DFT results

rSCAN run on monoclinic niobium arsenide NbAs2(100) surface (C2/m, monoclinic), slab thickness = 8.2 Å (remark: doubtful: it includes the strain energy of another functional's geometry) finished: γ_surf = 1.49 J/m2
PET-OMat-S (machine-learned potential) run on orthorhombic MgSiN2(010) surface (Pna21, orthorhombic), slab thickness = 12.9 Å finished: γ_surf = 1.95 J/m2
DFT (PBEsol) run on rutile RuO2(001) surface, slab thickness = 6.2 Å finished: γ_surf = 1.96 J/m2
SevenNet-0 (machine-learned potential) run on orthorhombic Hf2CN(010) surface (Pmmn, orthorhombic), slab thickness = 9.2 Å finished: γ_surf = 1.38 J/m2
PBE+D3(BJ) run on cubic BAs(110) surface (F-43m, cubic), slab thickness = 6.8 Å (remark: doubtful: it includes the strain energy of another functional's geometry) finished: γ_surf = 1.88 J/m2
PET-MAD-S 1.6 (machine-learned potential) run on CuPt-ordered InGaSb2 (R3m), (11-20) surface, 4.4 Å film finished: γ_surf = 0.41 J/m2
DFT (PBEsol) run on Heusler FeCo2In(110) surface (Fm-3m, cubic), slab thickness = 8.3 Å finished: γ_surf = 1.85 J/m2
EAM (force field) run on B2 CoFe(110) surface, slab thickness = 16.1 Å finished: γ_surf = 1.75 J/m2
rigid-ion Morse (force field) run on tetragonal tin oxide SnO2(100) surface (I4/m, tetragonal), slab thickness = 5.3 Å finished: γ_surf = 1.31 J/m2
DFT (PBEsol) run on cubic potassium sulfide K2S(111) surface (Fm-3m, cubic), slab thickness = 17.2 Å (remark: doubtful: it includes the strain energy of another functional's geometry) finished: γ_surf = 0.20 J/m2
LDA (VWN) run on L12 TaCo3(111) surface, slab thickness = 6.2 Å (remark: doubtful: it includes the strain energy of another functional's geometry) finished: γ_surf = 3.28 J/m2
DFT (PBEsol) run on orthorhombic Ru3Ni intermetallic (Pmmm, orthorhombic), (110) surface, slab thickness = 6.5 Å finished: γ_surf = 2.49 J/m2
PET-MAD-S 1.6 (machine-learned potential) run on rhombohedral Sb(0001) surface, slab thickness = 3.7 Å finished: γ_surf = 0.16 J/m2
DFT (PBEsol) run on orthorhombic titanium molybdenum ruthenium nitride TiMo2RuN2(100) surface (Imm2, orthorhombic), slab thickness = 6.3 Å finished: γ_surf = 2.02 J/m2
PW91 run on C2Si (P3m1), (11-20) surface, 4.4 Å film (remark: doubtful: it includes the strain energy of another functional's geometry) finished: γ_surf = 1.94 J/m2
RPBE run on Si2CGe (P3m1), (11-20) surface, 3.5 Å film (remark: doubtful: it includes the strain energy of another functional's geometry) finished: γ_surf = 0.26 J/m2
DFT (r2SCAN) run on monoclinic iridium boride Ir2B3(100) surface (C2/m, monoclinic), slab thickness = 5.2 Å (remark: doubtful: it includes the strain energy of another functional's geometry) finished: γ_surf = 1.75 J/m2
DFT (PBEsol) run on epsilon-FeSi (P213), (001) surface, 8.9 Å film (remark: doubtful: it includes the strain energy of another functional's geometry) finished: γ_surf = 2.71 J/m2
PET-MAD-S 1.6 (machine-learned potential) run on wurtzite InAs(10-10) surface (P63mc, hexagonal), slab thickness = 3.8 Å finished: γ_surf = 0.43 J/m2; vs experiment: InAs (F-43m): surface energy 0.43 J/m² (single crystal, (110) face, indentation)
SevenNet-0 (machine-learned potential) run on tetragonal niobium sulfide NbS2(100) surface (P42/mnm, tetragonal), slab thickness = 15.0 Å finished: γ_surf = 0.04 J/m2
DFT (LDA) run on orthorhombic indium selenide InSe(010) surface (Pnnm, orthorhombic), slab thickness = 11.1 Å (remark: doubtful: it includes the strain energy of another functional's geometry) finished: γ_surf = 0.69 J/m2
DFT (LDA) run on monoclinic Pd2GeSi(001) surface (P21/m, monoclinic), slab thickness = 12.6 Å (remark: doubtful: it includes the strain energy of another functional's geometry) finished: γ_surf = 1.49 J/m2
DFT (r2SCAN) run on tetragonal cobalt nickel silicide CoNi2Si6(100) surface (I4/mmm, tetragonal), slab thickness = 7.6 Å (remark: doubtful: it includes the strain energy of another functional's geometry) finished: γ_surf = 1.60 J/m2
optB88-vdW run on TiVSi4 (Amm2), (010) surface, 5.2 Å film (remark: doubtful: it includes the strain energy of another functional's geometry) finished: γ_surf = 1.95 J/m2